Computed values

Within HSE06 on r2SCAN geometries, an O atom (bonded to 1 Ga and 3 Zn; 3.57 Å from the defect) at an O vacancy holding one H (charge +1; as H on metal; the missing O was bonded to 1 In, 1 Ga and 1 Zn; nearest metals Zn at 1.9 Å, In at 2.1 Å, Ga at 2.7 Å, Zn at 3.4 Å and Zn at 3.4 Å) in low-density a-InGaZnO4 (ρ = 5.53 g/cm³) (remark: such values missed their lab check; a learned potential made the glass; includes a lasting rearrangement of the glass) is found to have a ¹⁷O quadrupole coupling constant (C_Q) of 2.00 MHz.